compound & symmetry & case & method & remark & substitution energy [eV] \\
\hline
Cr3Mn3Te8 & R-3m & Fe substituting for Mn (6-fold site), 1 in 6 & optPBE-vdW & doubtful: it includes the strain energy of another functional's geometry & 0.73 \\